Computed values

When SeS [P4/mmm, tetragonal] is calculated with PBE+D3(BJ) (remark: doubtful: it includes the strain energy of another functional's geometry), the mixing energy relative to S and Se in the Cmmm structure is 6.863 meV atom⁻¹.